Task: estimate the HSEsol result for a 2D sheet of SnMgO2 (-3% uniaxial strain along the shortest lattice vector) (remark: doubtful).
Answer: ionisation energy 4.22 eV

Task: estimate the GGA-PBE result for AlB2P2N (P3m1, #156).
Answer: DOS within ~0.2 eV of EF 0.225 states/eV per atom

Q: What does MACE-MPA-0 (machine-learned potential) give for InGaAl6N8 (C2/m)?
A: The compression modulus is 240 GPa.

Task: estimate the GGA-PBE result for kagome LuMn6Sn6 (P6/mmm, #191) (biaxially strained by -1% in the (0001) plane).
Answer: ε⊥ (normal to the (0001) plane) 0.408 %

Task: estimate the LAK result for CaZrPd4P4 (C2/m, #12) (biaxially strained by +1% in the (100) plane).
Answer: DOS within ~0.2 eV of EF 0.302 states/eV per atom

Task: estimate the HSE06@PBE result for BPO4 (boron phosphate) (P21, #4) (at a pressure of 15 GPa).
Answer: computed bandgap energy 9.53 eV

Task: estimate the GGA-PBE result for FeCo3 (P4/mmm, #123) (biaxially strained by -1% in the (100) plane).
Answer: total magnetic moment per atom 1.88 μB per atom

Q: What does PBE+U give for Li2Cu4FeO4 (P42/nmc)?
A: The formation energy per atom is -1.06 eV per atom.

Q: What does GGA-PBEsol give for LaSc2N3 (P-3m1, #164)?
A: The single-crystal elastic constant C44 is 115.7 GPa.

Task: estimate the GGA-PBEsol result for FeCo2NiB2 (Cm, #8) (biaxially strained by +2% in the (010) plane) (remark: doubtful).
Answer: strain energy per atom 8.225 meV/atom

Q: What does GGA-PBEsol give for CdSc2S4 thiospinel?
A: The formation energy per atom is -1.59 eV per atom.

Task: estimate the GGA-PBE result for TiOHCl (Pmm2, #25) (+1.6% biaxial strain in (001), no Poisson relaxation).
Answer: DOS within ~0.2 eV of EF 0.365 states/eV per atom, average vF 2.397 10⁵ m/s, near-EF spin polarization 0.17 % and largest atomic spin magnetic moment 0.840 μ_B

Task: estimate the GGA-PBEsol result for a sheet of GaSe (+0.8% uniaxial strain along a shortest lattice vector).
Answer: computed minimum direct band gap 2.140 eV

Q: What does GFN1-xTB (tight binding) give for SnGe3 (P-4m2) (+1% biaxial strain in the (110) plane)?
A: The strain energy per atom is 1.504 meV/atom and the average in-plane stress (tensile positive) is 0.903 GPa.

Task: estimate the RPBE result for Pd3Ni4 (R-3m, #166) (in the ferromagnetic phase) (remark: doubtful: it includes the strain energy of another functional's geometry).
Answer: formation energy per atom 0.07 eV per atom

Q: What does GGA-PBE give for In3AlAs4 (Cm, #8)?
A: The V/N is 27.8 Å3/atom.